An O atom (neighbours In at 2.12 Å (which has 5 O), In at 2.22 Å (5 O), In at 2.24 Å (6 O), In at 2.36 Å (4 O); 3.19 Å from the defect) at an O vacancy (charge +1; the missing O was bonded to 1 In and 2 Ga; nearest metals Ga at 1.8 Å, In at 1.9 Å, Ga at 2.8 Å, Ga at 3.2 Å and Ga at 3.6 Å) in a-In–Ga–Zn–O with cation ratio In:Ga:Zn = 2:3:1 was studied in LAK on r²SCAN geometries (remark: not checked against measurements; a learned potential made the glass; this form is never the stable one in HSE06), where its oxygen-17 isotropic hyperfine coupling (HFC) equals -45.8 MHz, its ¹⁷O HFC tensor principal value of least magnitude equals -34.7 MHz, its intermediate-magnitude principal value of the ¹⁷O hyperfine tensor equals -34.9 MHz and its largest-magnitude principal value of the ¹⁷O hyperfine tensor equals -67.8 MHz.